Relaxed structures from a DFT study of OOH adsorbed on Ir(111) precovered with 1.9 (Cp) per nm²

They can include metastable forms and reference structures, such as a clean host or a free molecule. Learned potentials proposed many of the starting structures, and made any amorphous part.

A slab (C15H16Ir150O2), relaxed in rev-vdW-DF2 with the first 100 atoms held:
183
Lattice="13.643 0 0 -6.8215 11.8152 0 0 0 27.5" pbc="T T F"
Ir 1.364 0.788 6
Ir 4.093 0.788 6
Ir 6.821 0.788 6
Ir 9.55 0.788 6
Ir 12.279 0.788 6
Ir 0 3.151 6
Ir 2.729 3.151 6
Ir 5.457 3.151 6
Ir 8.186 3.151 6
Ir 10.914 3.151 6
Ir -1.364 5.514 6
Ir 1.364 5.514 6
Ir 4.093 5.514 6
Ir 6.822 5.514 6
Ir 9.55 5.514 6
Ir -2.729 7.877 6
Ir 0 7.877 6
Ir 2.729 7.877 6
Ir 5.457 7.877 6
Ir 8.186 7.877 6
Ir -4.093 10.24 6
Ir -1.364 10.24 6
Ir 1.364 10.24 6
Ir 4.093 10.24 6
Ir 6.822 10.24 6
Ir 0 0 8.228
Ir 2.729 0 8.228
Ir 5.457 0 8.228
Ir 8.186 0 8.228
Ir 10.914 0 8.228
Ir -1.364 2.363 8.228
Ir 1.364 2.363 8.228
Ir 4.093 2.363 8.228
Ir 6.822 2.363 8.228
Ir 9.55 2.363 8.228
Ir -2.729 4.726 8.228
Ir 0 4.726 8.228
Ir 2.729 4.726 8.228
Ir 5.457 4.726 8.228
Ir 8.186 4.726 8.228
Ir -4.093 7.089 8.228
Ir -1.364 7.089 8.228
Ir 1.364 7.089 8.228
Ir 4.093 7.089 8.228
Ir 6.821 7.089 8.228
Ir -5.457 9.452 8.228
Ir -2.729 9.452 8.228
Ir 0 9.452 8.228
Ir 2.729 9.452 8.228
Ir 5.457 9.452 8.228
Ir 0 1.575 10.456
Ir 2.729 1.575 10.456
Ir 5.457 1.575 10.456
Ir 8.186 1.575 10.456
Ir 10.914 1.575 10.456
Ir -1.364 3.938 10.456
Ir 1.364 3.938 10.456
Ir 4.093 3.938 10.456
Ir 6.822 3.938 10.456
Ir 9.55 3.938 10.456
Ir -2.729 6.301 10.456
Ir 0 6.301 10.456
Ir 2.729 6.301 10.456
Ir 5.457 6.301 10.456
Ir 8.186 6.301 10.456
Ir -4.093 8.665 10.456
Ir -1.364 8.665 10.456
Ir 1.364 8.665 10.456
Ir 4.093 8.665 10.456
Ir 6.821 8.665 10.456
Ir -5.457 11.027 10.456
Ir -2.729 11.027 10.456
Ir 0 11.027 10.456
Ir 2.729 11.027 10.456
Ir 5.457 11.027 10.456
Ir 1.364 0.788 12.684
Ir 4.093 0.788 12.684
Ir 6.821 0.788 12.684
Ir 9.55 0.788 12.684
Ir 12.279 0.788 12.684
Ir 0 3.151 12.684
Ir 2.729 3.151 12.684
Ir 5.457 3.151 12.684
Ir 8.186 3.151 12.684
Ir 10.914 3.151 12.684
Ir -1.364 5.514 12.684
Ir 1.364 5.514 12.684
Ir 4.093 5.514 12.684
Ir 6.822 5.514 12.684
Ir 9.55 5.514 12.684
Ir -2.729 7.877 12.684
Ir 0 7.877 12.684
Ir 2.729 7.877 12.684
Ir 5.457 7.877 12.684
Ir 8.186 7.877 12.684
Ir -4.093 10.24 12.684
Ir -1.364 10.24 12.684
Ir 1.364 10.24 12.684
Ir 4.093 10.24 12.684
Ir 6.822 10.24 12.684
Ir -0.002 0.005 14.894
Ir 5.454 0.006 14.908
Ir 10.892 0.001 14.949
Ir 1.357 2.359 14.901
Ir 4.112 2.352 14.91
Ir 6.81 2.361 14.91
Ir 9.562 2.354 14.909
Ir 12.275 2.361 14.909
Ir -2.719 4.716 14.9
Ir -0.019 4.718 14.909
Ir 2.731 4.722 14.89
Ir 5.456 4.738 14.906
Ir 8.185 4.733 14.903
Ir -1.368 7.088 14.888
Ir 1.367 7.085 14.885
Ir 4.108 7.083 14.906
Ir 6.818 7.093 14.911
Ir 9.54 7.086 14.902
Ir 5.466 9.449 14.912
Ir 8.172 9.449 14.913
Ir -2.736 9.468 14.915
Ir -0.003 9.465 14.892
Ir 2.724 9.461 14.906
Ir -4.077 11.809 14.908
Ir 1.374 11.808 14.928
Ir 2.707 1.597 17.047
Ir 8.19 1.605 17.048
Ir 9.53 3.957 17.044
Ir 4.065 8.667 17.043
Ir 5.483 11.012 17.047
Ir 0.031 1.568 17.141
Ir 6.824 3.929 17.054
Ir 1.393 3.96 17.052
Ir 4.068 3.951 17.069
Ir -2.721 6.317 17.062
Ir 0.003 6.326 17.077
Ir 2.708 6.296 17.068
Ir -1.365 8.627 17.053
Ir 1.344 8.634 17.067
Ir -4.078 8.665 17.058
Ir -5.467 11.038 17.067
Ir -0.001 11.006 17.116
Ir 10.905 1.583 17.247
Ir 8.212 6.29 17.154
Ir 2.729 11.02 17.195
Ir 5.459 1.602 17.271
Ir -1.351 3.976 17.269
Ir 5.432 6.284 17.272
Ir 6.826 8.691 17.273
Ir -2.744 11.009 17.274
C -0.474 1.869 19.187
C 7.693 6.589 19.196
O 2.747 11.003 19.182
C -0.456 11.291 19.179
C 6.178 0.955 19.264
C 4.773 1.265 19.316
C 11.795 1.289 19.255
C 10.825 2.347 19.304
C -0.675 3.349 19.271
C -2.082 3.642 19.314
C 6.314 6.013 19.274
C 5.347 7.075 19.316
C 7.492 8.07 19.277
C 6.087 8.368 19.318
H 2.393 9.11 19.29
C -1.834 10.724 19.275
C -2.797 11.79 19.32
H 11.588 0.284 19.627
H 6.958 1.606 19.661
H 9.833 2.24 19.746
H 0.094 4.011 19.672
H 6.135 5.015 19.678
H 8.263 8.728 19.681
H -2.014 9.722 19.667
H 0.298 1.424 19.827
H 4.357 2.167 19.767
H -2.507 4.545 19.755
H 8.464 6.147 19.84
H 4.353 6.988 19.755
H 5.646 9.265 19.752
O 3.042 9.693 19.774
H 0.346 10.846 19.779
H -3.787 11.706 19.77

A slab (C15H16Ir150O2), relaxed in rev-vdW-DF2 with the first 100 atoms held:
183
Lattice="13.643 0 0 -6.8215 11.8152 0 0 0 27.5" pbc="T T F"
Ir 1.364 0.788 6
Ir 4.093 0.788 6
Ir 6.821 0.788 6
Ir 9.55 0.788 6
Ir 12.279 0.788 6
Ir 0 3.151 6
Ir 2.729 3.151 6
Ir 5.457 3.151 6
Ir 8.186 3.151 6
Ir 10.914 3.151 6
Ir -1.364 5.514 6
Ir 1.364 5.514 6
Ir 4.093 5.514 6
Ir 6.822 5.514 6
Ir 9.55 5.514 6
Ir -2.729 7.877 6
Ir 0 7.877 6
Ir 2.729 7.877 6
Ir 5.457 7.877 6
Ir 8.186 7.877 6
Ir -4.093 10.24 6
Ir -1.364 10.24 6
Ir 1.364 10.24 6
Ir 4.093 10.24 6
Ir 6.822 10.24 6
Ir 0 0 8.228
Ir 2.729 0 8.228
Ir 5.457 0 8.228
Ir 8.186 0 8.228
Ir 10.914 0 8.228
Ir -1.364 2.363 8.228
Ir 1.364 2.363 8.228
Ir 4.093 2.363 8.228
Ir 6.822 2.363 8.228
Ir 9.55 2.363 8.228
Ir -2.729 4.726 8.228
Ir 0 4.726 8.228
Ir 2.729 4.726 8.228
Ir 5.457 4.726 8.228
Ir 8.186 4.726 8.228
Ir -4.093 7.089 8.228
Ir -1.364 7.089 8.228
Ir 1.364 7.089 8.228
Ir 4.093 7.089 8.228
Ir 6.821 7.089 8.228
Ir -5.457 9.452 8.228
Ir -2.729 9.452 8.228
Ir 0 9.452 8.228
Ir 2.729 9.452 8.228
Ir 5.457 9.452 8.228
Ir 0 1.575 10.456
Ir 2.729 1.575 10.456
Ir 5.457 1.575 10.456
Ir 8.186 1.575 10.456
Ir 10.914 1.575 10.456
Ir -1.364 3.938 10.456
Ir 1.364 3.938 10.456
Ir 4.093 3.938 10.456
Ir 6.822 3.938 10.456
Ir 9.55 3.938 10.456
Ir -2.729 6.301 10.456
Ir 0 6.301 10.456
Ir 2.729 6.301 10.456
Ir 5.457 6.301 10.456
Ir 8.186 6.301 10.456
Ir -4.093 8.665 10.456
Ir -1.364 8.665 10.456
Ir 1.364 8.665 10.456
Ir 4.093 8.665 10.456
Ir 6.821 8.665 10.456
Ir -5.457 11.027 10.456
Ir -2.729 11.027 10.456
Ir 0 11.027 10.456
Ir 2.729 11.027 10.456
Ir 5.457 11.027 10.456
Ir 1.364 0.788 12.684
Ir 4.093 0.788 12.684
Ir 6.821 0.788 12.684
Ir 9.55 0.788 12.684
Ir 12.279 0.788 12.684
Ir 0 3.151 12.684
Ir 2.729 3.151 12.684
Ir 5.457 3.151 12.684
Ir 8.186 3.151 12.684
Ir 10.914 3.151 12.684
Ir -1.364 5.514 12.684
Ir 1.364 5.514 12.684
Ir 4.093 5.514 12.684
Ir 6.822 5.514 12.684
Ir 9.55 5.514 12.684
Ir -2.729 7.877 12.684
Ir 0 7.877 12.684
Ir 2.729 7.877 12.684
Ir 5.457 7.877 12.684
Ir 8.186 7.877 12.684
Ir -4.093 10.24 12.684
Ir -1.364 10.24 12.684
Ir 1.364 10.24 12.684
Ir 4.093 10.24 12.684
Ir 6.822 10.24 12.684
Ir 0.007 0.007 14.885
Ir 5.455 0.006 14.909
Ir 8.209 -0.001 14.946
Ir -1.36 2.375 14.888
Ir 1.375 2.381 14.906
Ir 4.102 2.358 14.896
Ir 6.821 2.362 14.906
Ir 9.536 2.357 14.902
Ir -2.723 4.727 14.9
Ir 0.005 4.73 14.91
Ir 2.714 4.719 14.9
Ir 5.477 4.717 14.913
Ir 8.178 4.717 14.901
Ir -4.088 7.101 14.91
Ir -1.349 7.094 14.923
Ir 1.353 7.097 14.936
Ir 4.082 7.085 14.889
Ir 6.832 7.085 14.876
Ir -5.429 9.442 14.905
Ir 0.01 9.433 14.94
Ir -2.727 9.456 14.905
Ir 5.461 9.455 14.883
Ir -4.067 11.802 14.91
Ir 4.065 11.802 14.922
Ir 2.715 9.474 14.962
Ir -0.003 1.533 17.05
Ir 4.076 3.953 17.046
Ir 9.571 3.955 17.042
Ir -2.763 6.282 17.036
Ir 2.775 6.314 17.045
Ir -5.497 11.042 17.042
Ir -0.019 11.032 17.03
Ir 2.729 1.583 17.059
Ir 5.432 1.597 17.143
Ir 10.943 1.59 17.056
Ir -1.395 3.913 17.145
Ir 5.459 6.325 17.068
Ir 8.165 6.318 17.065
Ir 4.149 8.629 17.068
Ir -1.391 8.661 17.116
Ir 6.801 8.656 17.066
Ir 5.49 11.019 17.06
Ir 8.191 1.601 17.224
Ir -0.01 6.289 17.248
Ir 1.343 8.662 17.163
Ir 2.753 11.047 17.199
Ir 1.383 3.901 17.262
Ir 6.813 3.982 17.282
Ir -4.134 8.645 17.284
Ir -2.742 11.051 17.267
O 2.775 10.995 19.018
O 1.329 8.831 19.132
C 7.34 1.3 19.247
C 5.961 1.88 19.192
C -0.869 4.166 19.192
C -1.862 8.925 19.18
C 8.309 2.357 19.29
C 6.167 3.36 19.285
C 0.509 3.592 19.266
C 7.574 3.652 19.315
C 1.472 4.658 19.311
C -0.67 5.644 19.268
C 0.732 5.946 19.304
C -3.248 8.373 19.282
C -4.199 9.45 19.321
H 1.929 9.609 19.341
C -2.035 10.404 19.261
C -3.435 10.731 19.31
H 7.565 0.298 19.617
H 9.309 2.241 19.711
H 0.69 2.589 19.654
H 5.403 4.022 19.695
H 2.469 4.574 19.746
H -1.437 6.299 19.677
H 1.153 6.882 19.683
H -3.455 7.382 19.69
H -1.247 11.035 19.67
H 5.194 1.446 19.846
H -1.638 3.719 19.835
H 8.005 4.554 19.751
H -1.049 8.493 19.775
H -5.193 9.379 19.764
H -3.842 11.639 19.759

A slab (C15H16Ir150O2), relaxed in rev-vdW-DF2 with the first 100 atoms held:
183
Lattice="13.643 0 0 -6.8215 11.8152 0 0 0 27.5" pbc="T T F"
Ir 1.364 0.788 6
Ir 4.093 0.788 6
Ir 6.821 0.788 6
Ir 9.55 0.788 6
Ir 12.279 0.788 6
Ir 0 3.151 6
Ir 2.729 3.151 6
Ir 5.457 3.151 6
Ir 8.186 3.151 6
Ir 10.914 3.151 6
Ir -1.364 5.514 6
Ir 1.364 5.514 6
Ir 4.093 5.514 6
Ir 6.822 5.514 6
Ir 9.55 5.514 6
Ir -2.729 7.877 6
Ir 0 7.877 6
Ir 2.729 7.877 6
Ir 5.457 7.877 6
Ir 8.186 7.877 6
Ir -4.093 10.24 6
Ir -1.364 10.24 6
Ir 1.364 10.24 6
Ir 4.093 10.24 6
Ir 6.822 10.24 6
Ir 0 0 8.228
Ir 2.729 0 8.228
Ir 5.457 0 8.228
Ir 8.186 0 8.228
Ir 10.914 0 8.228
Ir -1.364 2.363 8.228
Ir 1.364 2.363 8.228
Ir 4.093 2.363 8.228
Ir 6.822 2.363 8.228
Ir 9.55 2.363 8.228
Ir -2.729 4.726 8.228
Ir 0 4.726 8.228
Ir 2.729 4.726 8.228
Ir 5.457 4.726 8.228
Ir 8.186 4.726 8.228
Ir -4.093 7.089 8.228
Ir -1.364 7.089 8.228
Ir 1.364 7.089 8.228
Ir 4.093 7.089 8.228
Ir 6.821 7.089 8.228
Ir -5.457 9.452 8.228
Ir -2.729 9.452 8.228
Ir 0 9.452 8.228
Ir 2.729 9.452 8.228
Ir 5.457 9.452 8.228
Ir 0 1.575 10.456
Ir 2.729 1.575 10.456
Ir 5.457 1.575 10.456
Ir 8.186 1.575 10.456
Ir 10.914 1.575 10.456
Ir -1.364 3.938 10.456
Ir 1.364 3.938 10.456
Ir 4.093 3.938 10.456
Ir 6.822 3.938 10.456
Ir 9.55 3.938 10.456
Ir -2.729 6.301 10.456
Ir 0 6.301 10.456
Ir 2.729 6.301 10.456
Ir 5.457 6.301 10.456
Ir 8.186 6.301 10.456
Ir -4.093 8.665 10.456
Ir -1.364 8.665 10.456
Ir 1.364 8.665 10.456
Ir 4.093 8.665 10.456
Ir 6.821 8.665 10.456
Ir -5.457 11.027 10.456
Ir -2.729 11.027 10.456
Ir 0 11.027 10.456
Ir 2.729 11.027 10.456
Ir 5.457 11.027 10.456
Ir 1.364 0.788 12.684
Ir 4.093 0.788 12.684
Ir 6.821 0.788 12.684
Ir 9.55 0.788 12.684
Ir 12.279 0.788 12.684
Ir 0 3.151 12.684
Ir 2.729 3.151 12.684
Ir 5.457 3.151 12.684
Ir 8.186 3.151 12.684
Ir 10.914 3.151 12.684
Ir -1.364 5.514 12.684
Ir 1.364 5.514 12.684
Ir 4.093 5.514 12.684
Ir 6.822 5.514 12.684
Ir 9.55 5.514 12.684
Ir -2.729 7.877 12.684
Ir 0 7.877 12.684
Ir 2.729 7.877 12.684
Ir 5.457 7.877 12.684
Ir 8.186 7.877 12.684
Ir -4.093 10.24 12.684
Ir -1.364 10.24 12.684
Ir 1.364 10.24 12.684
Ir 4.093 10.24 12.684
Ir 6.822 10.24 12.684
Ir 1.369 2.363 14.882
Ir 4.106 2.377 14.889
Ir 6.829 2.379 14.915
Ir 9.55 2.361 14.897
Ir 12.274 2.361 14.905
Ir -2.734 4.735 14.886
Ir 0.007 4.738 14.918
Ir 2.71 4.713 14.936
Ir 5.455 4.729 14.909
Ir 8.167 4.72 14.906
Ir -4.092 7.088 14.902
Ir -1.362 7.09 14.912
Ir 1.351 7.08 14.91
Ir 4.102 7.086 14.919
Ir 6.803 7.081 14.908
Ir -2.706 9.443 14.909
Ir -0.004 9.441 14.9
Ir 2.727 9.465 14.911
Ir 5.455 9.468 14.901
Ir 8.178 9.453 14.889
Ir -4.092 11.808 14.885
Ir -1.359 11.814 14.889
Ir 1.378 11.802 14.918
Ir 4.093 11.814 14.914
Ir 13.626 0.014 14.958
Ir -1.416 3.942 17.032
Ir 8.202 6.324 17.048
Ir 1.372 8.675 17.046
Ir 4.088 8.651 17.049
Ir 2.778 1.536 17.054
Ir 5.459 1.539 17.053
Ir 0.055 1.601 17.092
Ir 8.173 1.583 17.055
Ir 10.908 1.602 17.143
Ir 1.377 3.904 17.132
Ir 4.08 3.92 17.131
Ir 9.552 3.936 17.061
Ir -2.762 6.287 17.143
Ir 2.716 6.314 17.053
Ir -4.124 8.687 17.053
Ir 6.843 8.681 17.065
Ir -5.433 11.016 17.077
Ir -2.728 11.037 17.077
Ir -0.016 11.036 17.067
Ir 6.834 3.916 17.276
Ir 0.009 6.291 17.261
Ir 5.451 6.331 17.272
Ir -1.379 8.688 17.276
Ir 2.704 11.028 17.278
Ir 5.49 11.034 17.285
O 0.464 2.881 18.799
C 10.926 1.024 19.196
C 4.548 4.218 19.191
C -2.239 6.565 19.19
C 9.735 0.122 19.276
C 12.107 0.11 19.287
H 1.979 1.78 19.347
C 5.922 3.637 19.276
C 6.897 4.692 19.319
C 4.756 5.697 19.27
C -0.857 5.995 19.266
C 6.163 5.989 19.315
C 0.101 7.065 19.313
C -2.05 8.047 19.276
C -0.647 8.354 19.32
C 3.347 10.566 19.323
C 4.836 10.561 19.329
H -0.66 4.991 19.648
H 8.779 0.468 19.673
H 13.06 0.451 19.694
H 6.092 2.633 19.668
H 3.988 6.36 19.674
H -2.826 8.701 19.677
H 10.933 1.92 19.828
H 3.759 3.777 19.812
H 7.888 4.595 19.765
H -3.007 6.115 19.831
H 6.593 6.888 19.759
H 1.096 6.974 19.75
H -0.232 9.26 19.763
H 5.407 9.742 19.769
H 2.77 9.754 19.768
O 1.344 2.313 19.9

A slab (C15H16Ir150O2), relaxed in rev-vdW-DF2 with the first 100 atoms held:
183
Lattice="13.643 0 0 -6.8215 11.8152 0 0 0 27.5" pbc="T T F"
Ir 1.364 0.788 6
Ir 4.093 0.788 6
Ir 6.821 0.788 6
Ir 9.55 0.788 6
Ir 12.279 0.788 6
Ir 0 3.151 6
Ir 2.729 3.151 6
Ir 5.457 3.151 6
Ir 8.186 3.151 6
Ir 10.914 3.151 6
Ir -1.364 5.514 6
Ir 1.364 5.514 6
Ir 4.093 5.514 6
Ir 6.822 5.514 6
Ir 9.55 5.514 6
Ir -2.729 7.877 6
Ir 0 7.877 6
Ir 2.729 7.877 6
Ir 5.457 7.877 6
Ir 8.186 7.877 6
Ir -4.093 10.24 6
Ir -1.364 10.24 6
Ir 1.364 10.24 6
Ir 4.093 10.24 6
Ir 6.822 10.24 6
Ir 0 0 8.228
Ir 2.729 0 8.228
Ir 5.457 0 8.228
Ir 8.186 0 8.228
Ir 10.914 0 8.228
Ir -1.364 2.363 8.228
Ir 1.364 2.363 8.228
Ir 4.093 2.363 8.228
Ir 6.822 2.363 8.228
Ir 9.55 2.363 8.228
Ir -2.729 4.726 8.228
Ir 0 4.726 8.228
Ir 2.729 4.726 8.228
Ir 5.457 4.726 8.228
Ir 8.186 4.726 8.228
Ir -4.093 7.089 8.228
Ir -1.364 7.089 8.228
Ir 1.364 7.089 8.228
Ir 4.093 7.089 8.228
Ir 6.821 7.089 8.228
Ir -5.457 9.452 8.228
Ir -2.729 9.452 8.228
Ir 0 9.452 8.228
Ir 2.729 9.452 8.228
Ir 5.457 9.452 8.228
Ir 0 1.575 10.456
Ir 2.729 1.575 10.456
Ir 5.457 1.575 10.456
Ir 8.186 1.575 10.456
Ir 10.914 1.575 10.456
Ir -1.364 3.938 10.456
Ir 1.364 3.938 10.456
Ir 4.093 3.938 10.456
Ir 6.822 3.938 10.456
Ir 9.55 3.938 10.456
Ir -2.729 6.301 10.456
Ir 0 6.301 10.456
Ir 2.729 6.301 10.456
Ir 5.457 6.301 10.456
Ir 8.186 6.301 10.456
Ir -4.093 8.665 10.456
Ir -1.364 8.665 10.456
Ir 1.364 8.665 10.456
Ir 4.093 8.665 10.456
Ir 6.821 8.665 10.456
Ir -5.457 11.027 10.456
Ir -2.729 11.027 10.456
Ir 0 11.027 10.456
Ir 2.729 11.027 10.456
Ir 5.457 11.027 10.456
Ir 1.364 0.788 12.684
Ir 4.093 0.788 12.684
Ir 6.821 0.788 12.684
Ir 9.55 0.788 12.684
Ir 12.279 0.788 12.684
Ir 0 3.151 12.684
Ir 2.729 3.151 12.684
Ir 5.457 3.151 12.684
Ir 8.186 3.151 12.684
Ir 10.914 3.151 12.684
Ir -1.364 5.514 12.684
Ir 1.364 5.514 12.684
Ir 4.093 5.514 12.684
Ir 6.822 5.514 12.684
Ir 9.55 5.514 12.684
Ir -2.729 7.877 12.684
Ir 0 7.877 12.684
Ir 2.729 7.877 12.684
Ir 5.457 7.877 12.684
Ir 8.186 7.877 12.684
Ir -4.093 10.24 12.684
Ir -1.364 10.24 12.684
Ir 1.364 10.24 12.684
Ir 4.093 10.24 12.684
Ir 6.822 10.24 12.684
Ir 5.452 0.008 14.896
Ir 1.355 2.353 14.898
Ir 4.112 2.351 14.906
Ir 6.806 2.361 14.904
Ir 9.562 2.353 14.905
Ir 12.277 2.36 14.903
Ir -2.72 4.715 14.896
Ir -0.018 4.714 14.906
Ir 2.731 4.72 14.883
Ir 5.46 4.734 14.897
Ir 8.191 4.738 14.908
Ir -1.369 7.086 14.883
Ir 1.368 7.09 14.882
Ir 4.101 7.1 14.923
Ir 6.823 7.092 14.915
Ir 9.534 7.08 14.905
Ir 8.176 9.448 14.895
Ir -2.742 9.467 14.915
Ir 0.001 9.459 14.895
Ir -4.079 11.808 14.906
Ir 1.38 11.807 14.931
Ir 6.812 11.813 14.889
Ir 5.459 9.432 14.97
Ir 2.736 9.481 14.954
Ir 4.064 11.814 14.957
Ir 2.708 1.598 17.045
Ir 8.18 1.623 17.041
Ir 1.393 3.951 17.049
Ir 9.539 3.951 17.038
Ir -4.083 8.671 17.047
Ir 0.034 1.566 17.146
Ir 6.819 3.924 17.053
Ir 4.075 3.954 17.067
Ir -2.704 6.308 17.05
Ir -0.004 6.319 17.075
Ir 2.711 6.26 17.055
Ir -1.376 8.622 17.051
Ir 1.31 8.623 17.062
Ir 4.044 8.654 17.126
Ir -5.467 11.04 17.057
Ir -0.024 11.008 17.098
Ir 5.503 11.027 17.059
Ir 10.913 1.597 17.235
Ir 5.437 6.293 17.157
Ir 2.698 11.051 17.205
Ir 5.453 1.604 17.268
Ir -1.35 3.971 17.275
Ir 8.209 6.266 17.251
Ir 6.83 8.688 17.273
Ir -2.746 11.012 17.272
O 3.546 8.543 19.048
O 2.715 11.01 19.032
C -0.486 1.86 19.189
C 5.996 6.632 19.203
C -0.453 11.282 19.167
C 6.188 0.945 19.257
C 4.786 1.264 19.316
C 11.779 1.286 19.25
C 10.815 2.349 19.299
C -0.68 3.341 19.277
C -2.085 3.64 19.318
C 7.333 5.971 19.264
C 8.373 6.965 19.297
C 6.3 8.098 19.296
C 7.717 8.297 19.311
H 3.185 9.453 19.284
C -1.832 10.721 19.273
C -2.79 11.792 19.321
H 11.563 0.281 19.616
H 6.975 1.592 19.649
H 7.456 4.952 19.636
H 9.819 2.241 19.729
H 0.093 3.998 19.678
H 9.367 6.81 19.721
H 5.573 8.786 19.72
H 8.204 9.18 19.727
H -2.014 9.72 19.666
H 0.362 10.827 19.743
H 0.281 1.411 19.833
H 4.378 2.167 19.771
H -2.506 4.543 19.763
H 5.191 6.246 19.839
H -3.779 11.714 19.773

A slab (C15H15Ir150), relaxed in rev-vdW-DF2 with the first 100 atoms held:
180
Lattice="13.643 0 0 -6.8215 11.8152 0 0 0 27.5" pbc="T T F"
Ir 1.364 0.788 6
Ir 4.093 0.788 6
Ir 6.821 0.788 6
Ir 9.55 0.788 6
Ir 12.279 0.788 6
Ir 0 3.151 6
Ir 2.729 3.151 6
Ir 5.457 3.151 6
Ir 8.186 3.151 6
Ir 10.914 3.151 6
Ir -1.364 5.514 6
Ir 1.364 5.514 6
Ir 4.093 5.514 6
Ir 6.822 5.514 6
Ir 9.55 5.514 6
Ir -2.729 7.877 6
Ir 0 7.877 6
Ir 2.729 7.877 6
Ir 5.457 7.877 6
Ir 8.186 7.877 6
Ir -4.093 10.24 6
Ir -1.364 10.24 6
Ir 1.364 10.24 6
Ir 4.093 10.24 6
Ir 6.822 10.24 6
Ir 0 0 8.228
Ir 2.729 0 8.228
Ir 5.457 0 8.228
Ir 8.186 0 8.228
Ir 10.914 0 8.228
Ir -1.364 2.363 8.228
Ir 1.364 2.363 8.228
Ir 4.093 2.363 8.228
Ir 6.822 2.363 8.228
Ir 9.55 2.363 8.228
Ir -2.729 4.726 8.228
Ir 0 4.726 8.228
Ir 2.729 4.726 8.228
Ir 5.457 4.726 8.228
Ir 8.186 4.726 8.228
Ir -4.093 7.089 8.228
Ir -1.364 7.089 8.228
Ir 1.364 7.089 8.228
Ir 4.093 7.089 8.228
Ir 6.821 7.089 8.228
Ir -5.457 9.452 8.228
Ir -2.729 9.452 8.228
Ir 0 9.452 8.228
Ir 2.729 9.452 8.228
Ir 5.457 9.452 8.228
Ir 0 1.575 10.456
Ir 2.729 1.575 10.456
Ir 5.457 1.575 10.456
Ir 8.186 1.575 10.456
Ir 10.914 1.575 10.456
Ir -1.364 3.938 10.456
Ir 1.364 3.938 10.456
Ir 4.093 3.938 10.456
Ir 6.822 3.938 10.456
Ir 9.55 3.938 10.456
Ir -2.729 6.301 10.456
Ir 0 6.301 10.456
Ir 2.729 6.301 10.456
Ir 5.457 6.301 10.456
Ir 8.186 6.301 10.456
Ir -4.093 8.665 10.456
Ir -1.364 8.665 10.456
Ir 1.364 8.665 10.456
Ir 4.093 8.665 10.456
Ir 6.821 8.665 10.456
Ir -5.457 11.027 10.456
Ir -2.729 11.027 10.456
Ir 0 11.027 10.456
Ir 2.729 11.027 10.456
Ir 5.457 11.027 10.456
Ir 1.364 0.788 12.684
Ir 4.093 0.788 12.684
Ir 6.821 0.788 12.684
Ir 9.55 0.788 12.684
Ir 12.279 0.788 12.684
Ir 0 3.151 12.684
Ir 2.729 3.151 12.684
Ir 5.457 3.151 12.684
Ir 8.186 3.151 12.684
Ir 10.914 3.151 12.684
Ir -1.364 5.514 12.684
Ir 1.364 5.514 12.684
Ir 4.093 5.514 12.684
Ir 6.822 5.514 12.684
Ir 9.55 5.514 12.684
Ir -2.729 7.877 12.684
Ir 0 7.877 12.684
Ir 2.729 7.877 12.684
Ir 5.457 7.877 12.684
Ir 8.186 7.877 12.684
Ir -4.093 10.24 12.684
Ir -1.364 10.24 12.684
Ir 1.364 10.24 12.684
Ir 4.093 10.24 12.684
Ir 6.822 10.24 12.684
Ir -0.001 0.004 14.902
Ir 5.452 0.004 14.914
Ir 8.179 0.004 14.897
Ir 10.909 0.018 14.917
Ir 1.356 2.359 14.904
Ir 4.108 2.353 14.91
Ir 6.807 2.362 14.914
Ir 9.56 2.356 14.909
Ir 12.273 2.364 14.912
Ir -2.719 4.716 14.902
Ir -0.018 4.72 14.91
Ir 2.731 4.724 14.893
Ir 5.456 4.737 14.908
Ir 8.184 4.732 14.905
Ir -1.369 7.089 14.891
Ir 1.364 7.09 14.893
Ir 4.111 7.082 14.905
Ir 6.818 7.093 14.912
Ir 9.54 7.086 14.904
Ir 5.471 9.447 14.912
Ir 8.173 9.449 14.915
Ir -2.736 9.468 14.915
Ir -0.006 9.464 14.898
Ir 2.73 9.455 14.894
Ir -4.08 11.809 14.909
Ir 2.704 1.596 17.048
Ir 9.529 3.953 17.044
Ir 4.053 8.679 17.045
Ir 0.023 1.564 17.148
Ir 8.194 1.583 17.051
Ir 6.824 3.927 17.056
Ir 1.392 3.961 17.053
Ir 4.068 3.951 17.07
Ir -2.721 6.317 17.065
Ir 0.003 6.328 17.08
Ir 2.708 6.298 17.07
Ir -1.364 8.629 17.055
Ir -4.078 8.665 17.06
Ir 1.368 8.659 17.076
Ir -5.47 11.037 17.068
Ir 0.024 11.01 17.144
Ir 2.716 11.009 17.074
Ir 5.455 11.014 17.054
Ir 8.211 6.287 17.156
Ir 5.46 1.601 17.277
Ir 10.89 1.557 17.277
Ir -1.353 3.972 17.266
Ir 5.431 6.285 17.27
Ir 6.823 8.693 17.276
Ir -2.747 11.008 17.272
C -0.489 1.866 19.192
C 7.689 6.585 19.198
C -0.479 11.303 19.192
C 6.144 0.968 19.274
C 4.737 1.268 19.315
C 11.771 1.298 19.274
C 10.81 2.368 19.313
C -0.679 3.348 19.268
C -2.083 3.656 19.31
C 6.309 6.012 19.274
C 5.342 7.075 19.312
C 7.491 8.066 19.277
C 6.085 8.367 19.314
C -1.857 10.727 19.271
C -2.826 11.79 19.314
H 11.584 0.304 19.684
H 6.914 1.626 19.68
H 0.097 4.005 19.663
H -2.499 4.565 19.746
H 6.127 5.014 19.676
H 4.346 6.987 19.747
H 8.262 8.723 19.684
H -2.033 9.726 19.668
H 0.28 1.422 19.837
H 4.311 2.17 19.757
H 9.819 2.286 19.758
H 8.458 6.142 19.843
H 5.659 9.268 19.755
H 0.297 10.855 19.825
H -3.818 11.699 19.758
